Simulation summary

When a short-circuited SrRuO₃/BaTiO₃/SrRuO₃ (001) capacitor with a tetragonal P4mm film and RuO₂-terminated electrodes (17 cation planes thick, ending in BaO, cubic perovskite SrRuO3 strained to fit the film, abrupt single-domain model, planes counted from the interface that the polarization points away from) is calculated with r2SCAN+rVV10 (remark: not checked against measurements), the LDOS at EF (cation plane 7) is 9.9e-07 per eV per cation, the LDOS at EF (cation plane 8) is 1.7e-06 per eV per cation, the LDOS at EF (cation plane 9) is 1.4e-07 per eV per cation, the LDOS at EF (cation plane 10) is 1.3e-05 per eV per cation, the LDOS at EF (cation plane 11) is 1.4e-06 per eV per cation and the LDOS at EF (cation plane 12) is 0.00022 per eV per cation.
We ran ωB97X-D3(BJ) on gaseous InEtCl2⁺ (doublet, cation of: dichloro(ethyl)indium) and found that its distance from central In to ligand C is 2.420 Å, its distance from central In to ligand Cl is 2.235 Å, its smallest C–In–Cl bond angle is 104 degrees, its largest C–In–Cl bond angle is 105 degrees and its Cl–In–Cl valence angle is 152 degrees.
We ran r2SCAN+rVV10 on Ru(EtCp)2 adsorbed on fluorinated monoclinic HfO2(-111), with 18.3 F per nm² (coverage 0.76 per nm², intact) (remark: the surface is metastable, as it has a lower form; a bond of the surface opens) and found that its Q_Bader(adsorbate), net is 0.07 e and its adsorption-induced vacuum level shift is -0.26 eV.
We ran rev-vdW-DF2 on r2SCAN+rVV10 geometries on the reaction Si-N + HF → Si-F + H-N of one molecule with one Si-N bond in H-containing amorphous SiBCN (8 at.% H, simulated as Si₂₈B₂₄N₅₄C₈H₁₀) (at one 1.83 Å bond picked for a low product, with the attacked Si bonded to 3 N and 1 C, and the leaving N to 1 B and 2 Si at angles of 97° and 127° to the bond) (remark: barely checked against measurements; the glass is a bond-switching model; this glass's gap and easiest reactions may be those of defects; probably about 0.2 eV too low, to judge by coupled cluster on molecules) and found that its TS energy (relative to the isolated molecule and bare glass) is 0.19 eV and its reaction barrier measured from the molecule's most stable state beside the bond is 0.44 eV.
When arsenic-doped silicon (Fd-3m) with a substitutional dopant concentration of 9.2×10²⁰ cm⁻³ (1.85 at.%) (periodically doped with neutral impurities, r2SCAN cell parameters from before doping, excluding SOC) is calculated with TASK on r2SCAN geometries (remark: not checked against measurements; the Fermi level is uncertain), the EF − EC is 0.270 eV.
We ran transition-state theory on rev-vdW-DF2//r2SCAN+rVV10 on the reaction Hf(NO3)4 → Hf(NO3)3* + NO3* on Cu₂O(100) model of the Cu native oxide, with 5.6 bridging OH sites per nm² (1.43 nm² slab cell, gas phase at 10 Pa) (remark: this method missed its lab check on sticking probabilities; with estimated vibrations) and found that its lg(k/s⁻¹) for the reaction starting from the adsorbed state, 250 °C is 0.6.
When the reaction Ru(cymene)(chd)* → Ru(cyclo[C(C(CH3)2)CHCHC(CH3)CHCH])(chd)* + H* on Ru(0001) precovered with 5.0 H per nm² (1.59 nm² cell, chd: 1,3-cyclohexadiene, cymene: p-cymene) is calculated with harmonic transition-state theory on RPBE//rev-vdW-DF2 (remark: the search may have missed a lower arrangement of the layer; may be too fast, as any rise to the separated fragments isn't counted; the reactant is unbound in this method, so this means little), the log10 k_fwd (s⁻¹) at 200 °C is 8.8, the log10 k_fwd (s⁻¹) at 300 °C is 9.5 and the log10 k_fwd (s⁻¹) at 400 °C is 10.1.
We ran DD-PBE0 + transition-state theory with r2SCAN prefactors on vacant O site in amorphous In–Ga–Zn oxide (In:Ga:Zn = 4:2:3) (remark: a learned potential made the glass; not checked against measurements) and found that its inter-sample standard deviation of the diffusivity activation energy, charge state +2, between 100 and 400 °C is 0.22 eV.
We ran r2SCAN on Er-substituted wurtzite GaN (8.33% cation-site substitution) (zero pressure, one Ga₄₄Er₄N₄₈ SQS) (remark: not checked against measurements) and found that its κ⊥ (static, perpendicular to c, fixed strain) is 10.04 and its εzz (static, z ∥ c) at constant strain is 11.44.
When an O atom (bonded to 3 In; 2.24 Å from the defect) at an O vacancy holding one H (charge -1; as H on metal; the missing O was bonded to 2 In and 1 Ga; nearest metals Zn at 1.7 Å, In at 2.0 Å, In at 2.5 Å, Zn at 3.0 Å and Ga at 3.5 Å) in a-InGaZnO₄ (cooling rate 270 K/ps) is calculated with LAK on r2SCAN geometries (remark: such values missed their lab check; a learned potential made the glass; it may ionize in a larger cell; metals trap two of the electrons, and in HSE06 such forms are almost never as stable as charge +1), the nuclear quadrupole coupling constant C_Q of ¹⁷O is 5.22 MHz.
We ran r2SCAN on a tantalum interstitial (Taᵢ) in zinc blende boron phosphide and found that its dNN(Ta–B) at q = -1 is 2.10 Å.
We ran r2SCAN on hydrogen interstitial (H_i) in a-In-Ga-Zn-O with In:Ga:Zn = 3:1:2 (charge state +1, H forms a hydroxyl on an O with one Zn (2.02 Å) and two In neighbours (2.13, 2.38 Å), nearest other O 2.47 Å from H) (remark: a learned potential made the glass; this method's wavenumbers just missed their lab check) and found that its harmonic ν(O-H) is 3684 cm-1, its interatomic distance of the O–H bond is 0.970 Å and its H Bader charge is 0.60 e.
We ran HSE06 on interstitial H near the interface of SiO2 on the polar faces of 4H-SiC (4.1 Å into the amorphous SiO2 from interface 2, the C face, (000-1), of 4H-SiC against SiO2, bonded to 1 O at charge +1, bonded to 1 Si at charge -1) (remark: one site in one model) and found that its net spin magnetic moment in charge state -1 is 0.00 Bohr magnetons, its shortest bond length of the H atom, to Si, charge state -1 is 1.504 Å and its Q(H) from IAO analysis, charge state -1 is -0.26 e.
When tetragonal NbTe₄ (niobium tetratelluride) [No. 124] (r2SCAN lattice parameters and atomic positions) is calculated with r2SCAN + spin-orbit coupling (remark: without dispersion, so weakly bound layers or chains may lie too far apart), the (ρ₀λ)_a, constant mean free path is 77.5 ×10⁻¹⁶ Ω m², the resistivity–mean free path product for transport along c, constant-λ approximation is 23.3 ×10⁻¹⁶ Ω m² and the ρ0λ from the directionally averaged conductivity in the constant-mean-free-path approximation is 43.7 ×10⁻¹⁶ Ω m².
When AlCl3 adsorbed on zinc-blende ZnS(110), with one H2S for each top Zn, a third of them split into SH and H (intact molecule, surface coverage 0.82 nm^-2) is calculated with r2SCAN+rVV10 (remark: not checked against measurements; counts from the monomer, though the vapour can be largely dimers), the E_ads (negative for stable adsorption) is -1.61 eV.
When an F atom (bonded to Mo) of intact adsorbed MoF6 on hydroxyl-terminated α-Al₂O₃(0001) at a bridging OH coverage of 15.3 nm⁻² (at a coverage of 0.73/nm²) is calculated with PBEsol ΔSCF on r2SCAN+rVV10 geometries (remark: not checked against measurements; a bond of the surface opens; less sure, as electrons probably drifted into a level that the hole pulls down; a charge-transfer final state, so the main line may lie higher), the F 1s binding energy shift relative to F bonded to Mo in gas-phase MoF₆ is -3.85 eV.
We ran rev-vdW-DF2 on r2SCAN+rVV10 geometries on one Co atom on free-standing pristine monolayer 1H-WS2 (remark: not checked against measurements) and found that its out-of-plane migration barrier through the layer from the landing site is 2.97 eV.
When Cu on Al's site at the antiphase boundary on (112) in RuAl [Pm-3m] (with a shift of 1/2[11-1], after sliding sideways from the ideal structure) is calculated with PBEsol on r2SCAN geometries (remark: not checked against measurements), the segregation energy at the site closest to the fault plane (negative = bound) is -0.755 eV.
When an isolated neutral He–N atom pair (zero of energy at infinitely separated atoms, lowest electronic state obtained) is calculated with scalar-relativistic PBE0 (remark: not checked against measurements), the interatomic potential at 0.25 Å is 264.0 eV, the interatomic potential at 0.3 Å is 176.4 eV, the interatomic potential at 0.35 Å is 120.1 eV, the interatomic potential at 0.4 Å is 83.05 eV, the interatomic potential at 0.45 Å is 58.12 eV and the interatomic potential at 0.5 Å is 41.15 eV.
When the aqueous cleavage of the Si-O bond of Si(OH)2(O⁻)-OSiH3 (a cluster model of SiO2 in an alkali) by water (extra explicit H2O: 3, medium: pure water, mechanism: associative) is calculated with ωB97M-V/SMD//B3LYP-D4 (remark: this method missed its lab check), the electronic energy of the reactant complex relative to the isolated reactants is -62.8 kJ mol⁻¹, the electronic energy of TS1 (Si–O bond formation) relative to the isolated reactants is -15.4 kJ mol⁻¹, the electronic energy of INT (adduct) relative to infinitely separated reactants is -55.6 kJ mol⁻¹, the second-step (Si–O bond scission) transition-state electronic energy relative to the reactants at infinite separation is -26.9 kJ mol⁻¹ and the ΔEel(separated reactants → product complex) is -62.6 kJ mol⁻¹.
We ran LDA on polar orthorhombic (Pca21) Hf0.5Zr0.5O2 with Al on 6.25% of the cation sites and compensating vacancies on 1.56% of the O sites ((001) film at -2% biaxial strain, one quasi-random Hf15Zr15Al2O63 cell, lowest unconstrained path found for polarization reversal in 32 formula units) (remark: not checked against measurements) and found that its ΔEsw (switching barrier) is 32.3 meV per formula unit.
We ran PBEsol on r2SCAN+rVV10 geometries on TiO₂ in its rutile form ((110) film at +1% biaxial strain, space group Imma, the ideal rutile cell's axes a ≤ b) (remark: this method missed its lab check; its symmetry isn't settled) and found that its optical relative permittivity parallel to a is 7.24, its relative permittivity at optical frequencies for E ∥ b is 7.24 and its ε∞ (E ∥ c) is 8.74.
When butanethiol adsorbed on NH-terminated TiN(111) (a full NH monolayer on the sites of the next N layer) (0.93 nm² slab cell, gas phase at 10 Pa) is calculated with transition-state theory on optB88-vdW//r2SCAN+rVV10 (remark: not checked against measurements), the log10 θeq of the intact molecule at 250 °C, neglecting reactions is -7.2.
We ran ωB97X-D3(BJ) on gaseous XeF2⁻ (doublet, anion of: xenon difluoride) and found that its Hirshfeld partial charge on xenon is 0.16 e, its q_Hirshfeld per F atom is -0.58 e, its Hirshfeld Nα − Nβ for the Xe atom is 0.45 and its Hirshfeld Nα − Nβ for each F atom is 0.28.
We ran RPBE ΔSCF on r2SCAN+rVV10 geometries on a C atom (in C5H7O; bonded to O and 2 C) of reacted acetylacetone (enol) (split into C5H7O (on Ta) and OH (on Ta)) on distorted cubic TaN(100) without adsorbates (at a coverage of 0.65/nm²) (remark: not checked against measurements; the thin slab distorts; the surface is metastable, as it has a lower form; the slab is probably too thin, so it may be 0.4 eV off; other products may be lower) and found that its core-level C 1s binding-energy shift (relative to C bonded to O and 2 C in gaseous Hacac, 1.25, 1.43 and 1.50 Å from its heavy neighbours, after adding the adsorbate-free surface's work function) is -4.40 eV.
We ran r2SCAN + harmonic transition-state theory on a regular Hf-O bond near the interface of amorphous HfO2 on amorphous In2O3 (2.0 Å into the amorphous HfO2 from interface 1, total charge 0, reaction: among the atoms of Hf-O + HF, a step that breaks O-H and forms O-H) (remark: one path at one site in one model; a more direct path may be much lower; only H's modes are counted; no tunnelling; not checked against measurements) and found that its kf,H/kf,D at 125 °C is 1.5, its kf,H/kf,D at 400 °C is 1.4, its factor by which the reverse reaction is faster with hydrogen than with deuterium at 125 °C is 1.4 and its factor by which the reverse reaction is faster with hydrogen than with deuterium at 400 °C is 1.4.
We ran PBEsol on polar orthorhombic (Pca21) HfO2 with Y on 12.5% of the cation sites and compensating vacancies on 3.12% of the O sites, with the dopants filling adjacent cation planes in turn, normal to the polar phase's a axis (stress-free, Hf28Y4O62 cell, lowest unconstrained path found for polarization reversal in 32 formula units) (remark: not checked against measurements) and found that its ΔEsw (switching barrier) is 44.2 meV per formula unit.
When the etch step (*Si)SiF3 → *SiF + SiF2(g) (SiF2 leaving; once the site has reacted with 2 HF) on Si(100)-(2×1), with one H on each dimer atom (1.18 nm² cell) is calculated with rev-vdW-DF2//r2SCAN+rVV10 (remark: r2SCAN+rVV10 missed its lab check on barriers), the barrier height is 1.91 eV, the activation energy of the reverse reaction, measured from the adsorbed products is 0.39 eV and the Ea,overall (largest rise from any state to a later one, incl. desorption) is 1.91 eV.
When Cu substituting for Sc at the coincidence interface of Al3Sc(111) with two sheets of graphene (1 solute per 0.87 nm², 3:16 surface-cell coincidence, twist 30°, graphene strain 1.8% and 1.8%) is calculated with RPBE+D4 (remark: not checked against measurements; an idealized interface, with no sites tried inside the graphene), the E_seg at the most stable segregation site, relative to a substitutional site in bulk Al₃Sc (negative if bound) is -0.34 eV.
When H2O adsorbed on a full inhibitor layer of bis(dimethylamino)dimethylsilane (bound by SiMe2(NMe2)2 + H* → SiC4H12N* + C2H7N; 2.1 per nm²) on OH-terminated amorphous SiO₂ (4.1 OH nm⁻²) (surface cell area 1.45 nm²) is calculated with r2SCAN+rVV10 (remark: one patch of a glass that a learned potential made; the slab has a lower form), the nearest-neighbour distance from the molecule's O to surface H is 1.70 Å, the nearest-neighbour distance from the molecule's H to surface O is 1.75 Å and the net QTAIM (Bader) charge of the adsorbed species is 0.00 e.
We ran harmonic transition-state theory on rev-vdW-DF2 on splitting of chemisorbed SiH₂I₂ into adsorbed SiH₂I and an iodine adatom on Si-terminated C54-type TiSi₂(111) (remark: this method missed its lab check on barriers; it probably has a faster way to split) and found that its log10(k_rev/s⁻¹) at 300 °C, per site at unit coverages is 1.0 and its log10 of the reaction probability per gas-surface collision at 300 °C is -2.9.
When the gas-phase ion-pair formation e⁻ + AlH(NEtMe2) → Al(NEtMe2)⁺ + H⁻ + e⁻ is calculated with PBE0-D3(BJ)//ωB97X-D3(BJ) (remark: not checked against measurements), the thermodynamic threshold energy at 0 K is 7.02 eV.